crystal & space group & system & functional & remark & nearest-neighbour C–O distance, charge state +6 [angstrom] & displacement of C from the lattice site in charge state +6 [angstrom] \\
\hline
monoclinic HfO$_2$ & P2$_1$/c, monoclinic & O-site C, on the 4e site with 3 Hf + 1 O neighbours at a mean 2.19 Å & DD-RSH-CAM & this charge state isn't settled & 1.25 & 2.43 \\